First-principles data

PBEsol run on Y diffusion along the Σ11 symmetric tilt grain boundary of fcc Ir with boundary plane (113) and tilt axis [11̄0] (remark: the same calculation in r2SCAN missed its lab check) finished: migration barrier of the pair of substitutional Y and a vacancy on Ir sites (along [1-10]) = 3.51 eV, migration barrier of the pair of substitutional Y and a vacancy on Ir sites (along [33-2]) = 4.26 eV